Simulation summary

Within DFT-r2SCAN, MgIr3 [Imm2] is found to have an average interband ε₂ between 800 and 2500 nm of 46. Ba2Pd2Pt [Immm, No. 71] was studied in DFT-r2SCAN, where its average interband ε₂ between 800 and 2500 nm equals 25. AgIn3Pd2Y3 [P-62m, No. 189] was studied in DFT-r2SCAN, where its average interband ε₂ between 800 and 2500 nm equals 27. AgAu5Si [P4/mmm, No. 123] was studied in DFT-r2SCAN, where its average interband ε₂ between 800 and 2500 nm equals 30. Within DFT-r2SCAN, Pd4PtTa [C2/m, No. 12] is found to have an average interband ε₂ between 800 and 2500 nm of 47. GaRu5Sc2Si2 [P4/mbm, No. 127] was studied in DFT-r2SCAN, where its average interband ε₂ between 800 and 2500 nm equals 19. Within DFT-r2SCAN, CoCuSb [P4/nmm, No. 129] is found to have an average interband ε₂ between 800 and 2500 nm of 25. CuIr3Y2 [R-3m, No. 166] was studied in DFT-r2SCAN, where its average interband ε₂ between 800 and 2500 nm equals 49. Within DFT-r2SCAN, CaSn6Ta6 [P6/mmm, No. 191] is found to have an average interband ε₂ between 800 and 2500 nm of 39. Fe4RuTa5 [P4/mmm, No. 123] was studied in DFT-r2SCAN, where its average interband ε₂ between 800 and 2500 nm equals 33. Ge2Pt3Sc2 [Pbam, No. 55] was studied in DFT-r2SCAN, where its average interband ε₂ between 800 and 2500 nm equals 15. La3Pd2Si4Zn2 [Immm, No. 71] was studied in DFT-r2SCAN, where its average interband ε₂ between 800 and 2500 nm equals 27. AuCo2Ta2 [P4/mbm, No. 127] was studied in DFT-r2SCAN, where its average interband ε₂ between 800 and 2500 nm equals 31. Within DFT-r2SCAN, hafnium silicon selenide (HfSiSe) [P4/nmm, No. 129] is found to have an average interband ε₂ between 800 and 2500 nm of 16. Ag4Mg3 [I4/mmm, No. 139] was studied in DFT-r2SCAN, where its average interband ε₂ between 800 and 2500 nm equals 17. Within DFT-r2SCAN, ThCr2Si2-type As2BaRu2 is found to have an average interband ε₂ between 800 and 2500 nm of 15.